DFT results

According to G₀W₀@r2SCAN, TlSmTe2 (space group R-3m) (start: r²SCAN) (remark: 4f levels left out) has a minimum direct G0W0 band gap (r2SCAN starting point) of 2.37 eV and a difference between the direct and fundamental band gaps (G0W0 from r2SCAN) of 0.94 eV.

At the r2SCAN meta-GGA level, the point defect Sᵢ in niobium phosphide (space group I4₁md) shows a binding energy of an extra sulfur atom to the host lattice of -3.97 eV, an effective volume of one added sulfur atom of 19.4 Å^3 and a Δμ_tot of the cell upon incorporation of a single S atom of 0.00 Bohr magnetons.

According to DFT (PBEsol), PtPb₂(211) surface (space group I4/mcm) has an E_vac − E_F of 4.05 eV.

According to r2SCAN+rVV10, TlHoTe₂ (space group R3̄m) has a volume of 33.7 Å³/atom.

According to r2SCAN+U, cobalt chromate (space group Cmcm) has a modulus of rigidity of 47 GPa and an E of 117 GPa.

According to r2SCAN meta-GGA, ZnGa(001) surface (space group Cmcm) has a specific surface energy of 0.60 J/m2.

According to r2SCAN meta-GGA, the point defect Mgᵢ in In₂Al₄O₉ (space group P3̄c1) (remark: with one Al atom pushed out of its site, with the framework broken) has a binding energy of an extra magnesium atom to the host lattice of -2.56 eV.

According to the study of doping limits (r2SCAN+rVV10, against HSE06's band edges), Ba2TaN3 (space group C2/c) has an n-type pinning energy below the CBM of -0.55 eV.